Computed values

r2SCAN+rVV10 run on hexagonal GeSb4Te7 (P-3m1) finished: density ρ = 6.35 g cm⁻³, E_hull (compound itself excluded from the hull) = 2 meV/atom, cohesive energy (E_coh) = 2.85 eV/atom [expt.: density = 6.503 g/cm³ (trigonal, calculated from lattice parameters)]
r2SCAN+rVV10 run on Cd2HgSe2S (Cmc2_1) finished: density ρ = 6.21 g cm⁻³, E_hull (compound itself excluded from the hull) = 29 meV/atom, cohesive energy (E_coh) = 2.54 eV/atom